DFT results

r2SCAN+rVV10//rev-vdW-DF2 gives *HCOOH → *HCOO + *H on N(CH3)2*-precovered Mo(110), 2.7 N(CH3)2* nm⁻² (1.12 nm² surface supercell) (remark: not checked against measurements) a ΔE of reaction with adsorbates at infinite separation of -1.52 eV.

rev-vdW-DF2//r2SCAN+rVV10 predicts that the reaction OH* + tBuOH → OtBu* + H2O (surface group's replacement) on hydroxylated bixbyite In2O3(111) with 3.4 bridging OH/nm² (surface cell area 1.78 nm²) (remark: not checked against measurements; the product isn't quite the equation's) has a net reaction energy including product desorption, from separated reactants to separated products of -0.28 eV, a reaction energy ΔE, separated reactants → adsorbed products (before desorption) of -0.79 eV and an energy of desorption of the gaseous product of 0.51 eV.

optB88-vdW//rev-vdW-DF2 predicts that the reaction Ni(iPr-dad)* → Ni(CH3CH(CH3)NCHCHNC(CH3)CH3)* + H* on Ni/Si-terminated NiSi(010) (axes b < a < c) (iPr-dad: 1,4-diisopropyl-1,4-diazabutadiene) (remark: this method puts whole depositions too far uphill; the surface itself rearranges) has a ΔE of reaction with adsorbates at infinite separation of -0.25 eV.

HSE06-D3(BJ)//r2SCAN+rVV10 predicts that the reaction Cl* + H* → HCl(g) (recombinative desorption) at the two atoms of the upper terrace's last dimer (Ge-Cl and Ge-H) on otherwise clean Si(001)-(2×1) with rebonded SB step edges (surface cell area 4.73 nm²) (remark: not checked against measurements; a structure isn't fully relaxed; the steps were kept buckled, though a level form with spins is lower in some methods) has a reaction energy with products at infinite separation of 1.89 eV, a reaction energy to the adsorbed products, before desorption of 1.72 eV and an energy of desorption of the gaseous product of 0.17 eV.